Computed values

According to DFT (r2SCAN), Y2Ba9Si6O24 in R-3, No. 148 has a density of 5.05 g/cm³, an energy above competing phases of 5 meV/atom and a cohesive energy of 6.33 eV/atom.
At the PET-MAD level, the (010) surface of SrP2 in P21/c shows an adsorption energy of whole H2 by a learned potential, which relaxed the structures of -0.09 eV.